Computed values

DFT (PBEsol) run on F8 In1 Pd2 (No. 12) finished: heat of formation = -1.61 eV/atom
HSE06 hybrid DFT run on Co1 Ni1 Zr4 (No. 97) finished: V/N = 18.2 Å3/atom
DFT (PBEsol) run on Bi1 K1 S1 Te1 (No. 160) (remark: without LO-TO splitting) finished: ω_max(Γ) = 205 cm-1
vdW-DF run on Al3 Ga3 Ni2 Ru4 (No. 139) finished: electronic density of states near the Fermi level (within about 0.4 eV) = 0.564 states/eV per atom
DFT (PBEsol) run on Ga4 Mg1 Pt2 Sr1 (No. 38) finished: resistivity ρ at 300 K = 24.0 μΩ cm
r2SCAN meta-GGA run on La2Ni4ZnGe3 (P-4m2) finished: ρ = 7.768 g cm⁻³, average nearest-neighbor distance ⟨dNN⟩ = 2.574 Å, unit-cell parameter a = 4.179 Å, lattice constant c = 9.742 Å, avg. 1NN shell distance (Ni site) = 2.422 Å
DFT (PBEsol) run on BaSb2O6 (barium antimonate) (No. 123), -1% biaxial strain in the (001) plane finished: electronic density of states near the Fermi level (within about 0.2 eV) = 0.237 states/eV per atom, strain energy = 2.813 meV atom⁻¹, mean in-plane stress σ∥ (positive = tensile) = -3.321 GPa
SCAN run on Be2SeTe (P-4m2) finished: computed lowest direct band-gap energy E_dir = 2.220 eV
r2SCAN meta-GGA run on AlAsO4 (aluminum arsenate) (No. 65) (remark: without LO-TO splitting) finished: ω_max(Γ) = 856 cm-1
HSEsol run on Al4 Ca1 Zn3 (No. 123) finished: electronic density of states near the Fermi level (within about 0.2 eV) = 0.305 states/eV per atom
HSE06 hybrid DFT run on Mg1 Mo1 N2 (No. 194), +2% biaxial strain in the (0001) plane finished: computed lowest direct band-gap energy E_dir = 2.324 eV
AM05 run on Ag2 In1 Sb2 Sn1 (No. 160), -2.25% uniaxial strain along [0001], other dimensions held finished: electronic density of states near the Fermi level (within about 0.2 eV) = 0.383 states/eV per atom
r2SCAN+D3(BJ)-ATM run on CaTi2O4-type magnesium aluminate, +1.5% uniaxial strain along [100] finished: computed lowest direct band-gap energy E_dir = 6.115 eV
DFT (PBEsol) run on wurtzite gallium arsenide (No. 186), -1.5% biaxial strain in the (11-20) plane finished: computed lowest direct band-gap energy E_dir = 0.494 eV [expt.: unstrained GaAs (sphalerite, F-43m): band gap = 1.42 eV (298 K)]
AM05 run on Ba2 Ga1 In1 O5 (No. 46) finished: computed bandgap energy = 1.65 eV
DFT (PBEsol) run on Ge2BiGaTe5 (Cm), on the lattice of Ge2BiSbTe5 (remark: doubtful: differences from other cells or methods may come from unequal k-meshes, smearings or other settings) finished: wavenumber of the lowest-lying optical phonon at the Brillouin zone centre (negative if imaginary) = -94.70 cm-1